{"compound": "RuO4* on Al-terminated RuAl(100) precovered by CH3* at 6.5 nm⁻²", "system": "A = 1.07 nm²", "method": "optB88-vdW//rev-vdW-DF2", "remark": "the same calculation in rev-vdW-DF2 missed its lab check on clean surfaces; the surface itself rearranges; the layer rearranges into a higher form than its reference, and a lower one may exist", "adsorption energy (negative values indicate binding) [eV]": -6.51, "ΔE_ads relative to the clean surface (positive = weaker adsorption) [eV]": 1.83}
{"compound": "SiO2 on Si(001) under 1.5% biaxial tension", "system": "Si dangling bond (backed by three Si, a centre of the Pb family) near the interface, 0.9 Å from interface 1 on the Si side", "method": "r²SCAN", "remark": "one site in one model; shallow levels aren't counted", "single stable charge state over the full range of E_F in the Si gap [e]": 0.00}
{"compound": "amorphous InGaZnO_x (In/Ga/Zn molar ratio 2/1/2)", "system": "O atom (bonded to 1 In and 2 Zn; 3.94 Å from the defect) at an O vacancy (charge 0; the missing O was bonded to 1 In, 1 Ga and 1 Zn; nearest metals Ga at 1.5 Å, Zn at 1.6 Å, In at 2.2 Å, Zn at 3.3 Å and Zn at 3.4 Å)", "method": "r²SCAN", "remark": "such values missed their lab check; a learned potential made the glass", "¹⁷O quadrupolar coupling constant C_Q [MHz]": 3.84, "quadrupole asymmetry parameter η": 0.62}
{"compound": "amorphous InGaZnO4 bearing 6.9 OH per nm², with adsorbed Si2H6", "system": "coverage 0.86 × 10¹⁴ cm⁻², molecular state", "method": "ωB97M-V//r2SCAN+rVV10", "remark": "not checked against measurements; one small patch, and a learned potential made the glass; the surface is metastable, as it has a lower form; at best metastable, as a reacted form is lower in r2SCAN+rVV10", "E_ads (negative for stable adsorption) [eV]": -0.57}
{"compound": "Si52N56H16 model of Si-rich a-SiN:H with 13% hydrogen content", "system": "reaction Si-N + H2O → Si-OH + H-N of one molecule with one Si-N bond, one bond chosen as representative, 1.71 Å long, coordination 4 N at the attacked Si and 3 Si at the leaving N, angles to the bond at that N 105° and 117°", "method": "PBE0-D3(BJ) on r2SCAN+rVV10 geometries", "remark": "the glass is a bond-switching model; the attacked bond doesn't fully break", "theoretical electronic gap of the cell at k = 0 in the transition state (TS) [eV]": 3.92, "theoretical zone-center band gap of the reacted supercell [eV]": 3.99}
{"compound": "reaction Ru(tmm)(CO)3* → Ru(CO)3* + tmm* on Ru(0001) precovered with 5.0 O per nm²", "system": "1.59 nm² cell, tmm: trimethylenemethane", "method": "optB88-vdW//rev-vdW-DF2", "remark": "the same calculation in rev-vdW-DF2 missed its lab check on clean surfaces' barriers; DFT didn't follow the whole path", "barrier height from the adsorbed reactant to the transition state [eV]": 0.66, "E_a,app (from the gas-phase reactant) [eV]": -1.72}
{"compound": "Mo_2 cluster on a 1T-PtSe2 monolayer", "system": "adsorption only, no surface reaction", "method": "HSE06+D3(BJ)//r2SCAN+rVV10", "remark": "the same calculation in r2SCAN+rVV10 missed its lab check; rests on an intact structure that is metastable against reacting with the surface", "energy of the heaped or upright form less the flat-lying form [eV]": 0.48}
{"compound": "perovskite SrTiO3 with 1 Ba for Sr in 4 formula units", "system": "(110) film at -2% biaxial strain, space group Pmm2, pseudocubic axes a ≤ b", "method": "LDA", "remark": "the same calculation in PBEsol on the r2SCAN+rVV10 structure missed its lab check; for one orientation of the dopants", "optical dielectric constant along the a axis": 6.38, "b-axis optical permittivity": 6.38, "c-axis electronic dielectric constant": 6.44}
{"compound": "the gas-phase dissociative electron attachment e⁻ + Sn(allyl)Cl3 → Sn(allyl)Cl2 + Cl⁻", "method": "B2GP-PLYP-D3(BJ)//ωB97X-D3(BJ)", "remark": "not checked against measurements", "thermodynamic threshold energy at 0 K [eV]": 0.03}
{"compound": "breaking of the silicon-silicon bond in Si(OH)3-SiH3 (a molecular model of silicon) by liquid water", "system": "4 additional explicit water molecules, pure water, associative mechanism", "method": "PBE0-D3(BJ)/SMD//B3LYP-D4", "remark": "this method missed its lab check; in ωB97M-V/SMD it lies below a neighboring minimum, so is no barrier from that side", "relative Gibbs energy of TS1 (Si-O formation, 25 °C, separated reactants taken as zero) [kJ mol⁻¹]": 56.9}
{"compound": "Hf(NMe2)4 adsorbed on hydroxylated monoclinic HfO2(-111), with 2.3 terminal OH, 2.3 bridging OH and 2.3 H2O per nm²", "system": "coverage 0.76 per nm², reacted: split into HfC6H19N3 (with H from the surface, on Hf and O) and C2H7N (with H from the surface, unbound), 1 Hf-N bond opened", "method": "r2SCAN+rVV10", "remark": "not checked against measurements; other products may be lower", "reactive chemisorption energy, gas-phase reference (negative = exothermic) [eV]": -4.08}
{"compound": "amorphous SiO2 surface with Si-CH3 species at an areal density of 4.1 nm⁻²", "system": "Cl atom (bonded to Hf; Cl-Hf 2.32 Å; one of 2 alike) of intact adsorbed HfCl4, surface coverage 0.69 nm⁻²", "method": "r2SCAN+rVV10", "remark": "one small patch, and a learned potential made the glass; at best metastable, as a reacted form is lower", "vertical distance above the highest heavy atom of the adsorbate-free surface [Å]": 1.9}
{"compound": "Mo atom inserted into amorphous Ta36Si14N50", "system": "geometry-optimized from the largest cavities, site average", "method": "PBEsol on r2SCAN geometries", "remark": "the same calculation in r2SCAN missed its lab check; a learned potential made the glass; the electronic state varies in some hops; the glass settled further at some sites; single hops understate the barrier to diffusion", "lowest hopping barrier (single jump) [eV]": 1.47, "solution energy at the easiest hop's saddle against bulk Mo [eV]": 1.74}
{"compound": "reaction Al(CH3CH(CH2)CH3)2(Cp)* → Al(CH3CH(CH2)CH3)2* + (Cp)* on Al-terminated θ-CuAl2(001)", "method": "RPBE//rev-vdW-DF2", "remark": "an earlier saddle may be higher; no saddle was found on the path; the reactant is unbound in this method, so this means little; the top lies below the separated reactants or products", "barrier along the proposed path, relative to the adsorbed reactant [eV]": -0.06}
{"compound": "Mn + Rb system (two neutral atoms in free space)", "system": "ΔE = E_pair − ΣE_atom, lowest electronic state identified", "method": "scalar-relativistic LDA", "remark": "not checked against measurements", "interaction energy at a separation of 1.2 Å [eV]": 46.67, "interaction energy at a separation of 1.3 Å [eV]": 30.12, "interaction energy at a separation of 1.4 Å [eV]": 19.40, "interaction energy at a separation of 1.5 Å [eV]": 12.51, "interaction energy at a separation of 1.6 Å [eV]": 8.134, "interaction energy at a separation of 1.8 Å [eV]": 3.775}
{"compound": "the aqueous cleavage of the Ti-O bond of Ti(OH)3-OSi(OH)3 (a cluster model of a silicate of Ti) by water", "system": "3 further explicit waters, in pure water, hydrolysis", "method": "ωB97M-V/SMD//B3LYP-D4", "remark": "this method missed its lab check; the metal has fewer neighbors than in many solids, so may react far more easily than its film; the metal may hold too few waters; ωB97M-V's barriers on metals are below measured ones; forms with a further bridge, which can be much lower, were left out", "activation free energy at 25 °C (largest rise from the reactants or any earlier minimum) [kJ mol⁻¹]": 32.1, "per-bond log10 TST rate (rate in s⁻¹) in water alone at T = 25 °C": 7.2}
{"compound": "hydroxylated (0001) surface of wurtzite ZnO with 5.6 bridging OH groups per nm²", "system": "reaction HfCl4 → HfCl3* + Cl*, supercell area of 1.08 nm²", "method": "rev-vdW-DF2//r2SCAN+rVV10", "remark": "not checked against measurements; the polar slab has an unscreened field", "reaction energy from the separated reactants to the adsorbed products [eV]": -3.07}
{"compound": "bare W(110) surface", "system": "reaction OctSH → C8H17S* + H* (by S-H scission; OctSH = 1-octanethiol), supercell area of 1.48 nm²", "method": "r2SCAN+rVV10", "remark": "crowded by its periodic images", "d_TS(S–H) of the bond cleaved in the reaction [Å]": 1.43, "lower bound on the imaginary frequency along the reaction coordinate at the transition state [cm-1]": 34, "ZPE correction to E_TS (reference: separated reactants) [eV]": -0.06}
{"compound": "gaseous Si(OEt)4", "system": "name: tetraethoxysilane (TEOS)", "method": "ωB97M-V//ωB97X-D3(BJ)", "remark": "not checked against measurements", "vertical IP [eV]": 10.04, "adiabatic ionization energy [eV]": 9.30}
{"compound": "SiHI* -> SiI* + H* on PtSi(011) with Si termination, in the b < a < c setting", "method": "rev-vdW-DF2", "r(Si···H) of the scissile bond in the transition structure [Å]": 2.19, "ν_imag of the transition state (magnitude, slab frozen) [cm-1]": 224, "q_ads(TS), net Bader charge [e]": 0.05, "change in forward activation energy on including zero-point energy [eV]": -0.06}
{"compound": "aqueous cleavage of the Si-Si bond of Si(OSiH3)(SiH3)2-SiH3 (a cluster model of silicon under its native oxide) by water", "system": "3 additional explicit water molecules, pure water, associative mechanism", "method": "LC-ωPBE-D3(BJ)/SMD//B3LYP-D4", "remark": "this method missed its lab check; in ωB97M-V/SMD it lies below a neighboring minimum, so is no barrier from that side", "Gibbs free energy of TS3 (3 H transfers) relative to the separated reactants at 25 °C [kJ mol⁻¹]": 108.8}
{"compound": "C", "space_group": "Fd-3m", "system": "As on C's site next to interstitial H, in its lowest form at each charge", "method": "HSE06", "remark": "the pair may not be bound", "ε(+1/0) − E_VBM at ΔV/V = -1.5% (hydrostatic) [eV]": 2.337, "ε(+1/0) − E_VBM at ΔV/V = +1.5% (hydrostatic) [eV]": 2.497, "ε(+1/0) − E_VBM at -2% (001) biaxial strain, lowest-energy orientation [eV]": 2.243, "ε(+1/0) − E_VBM at +2% (001) biaxial strain, lowest-energy orientation [eV]": 2.419, "(+1/0) charge transition level above the VBM at -1% strain under uniaxial stress along [110], most favorable defect orientation [eV]": 2.364, "(+1/0) charge transition level above the VBM at +1% strain under uniaxial stress along [110], most favorable defect orientation [eV]": 2.479}
{"compound": "step CoCl* + H* ⟶ HCl* + Co* on the mixed Co/Si-terminated CoSi(100) slab", "method": "rev-vdW-DF2", "remark": "the saddle is mainly another motion than the bond's breaking", "r(Co···Cl) of the scissile bond in the transition structure [Å]": 4.21, "Cl···H distance in the TS geometry (bond making) [Å]": 1.34, "ν_imag of the transition state (magnitude, slab frozen) [cm-1]": 324, "q_ads(TS), net Bader charge [e]": -0.29, "change in forward activation energy on including zero-point energy [eV]": -0.04}
{"compound": "process e⁻ + Rh(OH)2 → Rh(OH)⁻ + OH (DEA, gas phase)", "method": "PBE0-D3(BJ)//ωB97X-D3(BJ)", "remark": "not checked against measurements; a ground state's spin is unsure", "thermodynamic threshold energy at 0 K [eV]": 2.31}
{"compound": "bare AlN(10-10)", "system": "surface Al atom (bonded to 3 N, and to O of the adsorbate; 0.1 Å above the adsorbate-free surface's top heavy atom) beside reacted MeOH (split into CH3O (on Al) and H (on N)), coverage 1.08 per nm²", "method": "r2SCAN ΔSCF on r2SCAN+rVV10 geometries", "remark": "its lab check passed, but had no case like this; its calibration, in a metal, may not carry over; other products may be lower", "aluminum 2p3/2 ionisation energy referred to the adsorbate-free surface's vacuum level after calibration against a single measured line [eV]": 77.84}
{"compound": "clean Si(111)-(2×2) with adatoms", "system": "neutral In atom on Si's site, surface supercell of 1.54 nm²", "method": "rev-vdW-DF2//r2SCAN+rVV10", "remark": "r2SCAN+rVV10 missed its lab check; the reference has a trapped carrier, so it depends on that one's depth", "segregation energy from the sixth atomic layer to an adatom's place (negative if favourable) [eV]": -1.96, "segregation energy from the sixth atomic layer to the top atomic layer (a site that bears an adatom) (negative if favourable) [eV]": -1.16, "segregation energy from the sixth atomic layer to the top atomic layer (a threefold site) (negative if favourable) [eV]": -0.82, "ΔE_seg from layer 6 to layer 2, negative when the atom prefers layer 2 [eV]": -0.63, "segregation energy from the 6th to the 3rd atomic layer, negative if favorable [eV]": -0.47}
{"compound": "amorphous In-Zn oxide (In:Zn = 1:5)", "system": "In atom (neighbours O at 2.11, 2.13, 2.19 and 2.19 Å; nearest metal Zn at 3.05 Å; 1.94 Å from the defect) with the most spin in its sphere at an O vacancy (charge +1; the missing O was bonded to 3 In; nearest metals In at 1.9 Å, In at 2.2 Å, In at 2.9 Å, Zn at 3.1 Å and Zn at 3.2 Å)", "method": "LAK on r2SCAN geometries", "remark": "a learned potential made the glass; it may ionize in a larger cell; this form is never the stable one in HSE06", "l = 0 component of the spin population in the atom's PAW augmentation sphere [electrons]": 0.063, "p-orbital spin population in the atom's PAW sphere [electrons]": 0.048, "l = 2 spin population in the atom's PAW augmentation sphere [electrons]": 0.010}
{"compound": "N_O in amorphous In-Ga-Zn-O (In:Ga:Zn = 5:1:6)", "system": "O site coordinated by two Zn (1.99, 2.12 Å) and two In (2.05, 2.31 Å) in the pristine host", "method": "HSE06 (relaxed in HSE06)", "remark": "a learned potential made the glass; not checked against measurements, and a related check on crystals missed; one site in one model", "correlation energy U including structural relaxation [eV]": 1.19}
{"compound": "α-trisilicon tetranitride", "system": "substitutional Pd impurity at the Si site (Pd_Si), Wyckoff position 6c, 4-fold coordinated by N, mean distance 1.74 Å, elemental reservoirs", "method": "r2SCAN with HSE06 band edges", "remark": "not checked against measurements", "E_form (E_F at midgap) [eV]": 7.67, "q minimizing the formation energy E_f(q) at E_F = E_g/2 above the VBM [e]": -1}
{"compound": "Se-doped InP (F-43m, 6.1×10²⁰ cm⁻³, 3.12% of P sites substituted)", "system": "ordered doping with neutral centers, lattice parameters constrained to undoped r2SCAN+rVV10 values, excluding spin-orbit coupling", "method": "LAK on r2SCAN geometries", "remark": "the same calculation in HSE06 missed its lab check; the sampled k-points may miss some valleys", "optical band gap widening (undoped host, same electron concentration, jellium background) [eV]": 0.883, "electron optical mass in the jellium-doped pure host at equal carrier density [m_0]": 0.292, "unscreened Drude plasma energy with the dopants replaced by jellium at the same free-electron density [eV]": 1.70}
{"compound": "cubic strontium titanium trioxide", "space_group": "Pm-3m, #221", "system": "Cu in an interstitial position (Cu_i)", "method": "DD-RSH-CAM", "remark": "a lower state may be missing; this method missed its lab check on levels", "300 K emission peak width (FWHM) for capture of a VBM hole by the +1 charge state [eV]": 0.82}
{"compound": "aqueous conversion of [InCl2(H2O)4]⁺ (octahedral, singlet) to [InCl2(H2O)5]⁺ (pentagonal bipyramidal, singlet)", "system": "balanced with H2O(l)", "method": "ωB97M-V/SMD//B3LYP-D4 with no outer waters", "remark": "not checked against measurements", "standard Gibbs energy difference (products − reactants) at 25 °C [kJ mol⁻¹]": 20.7}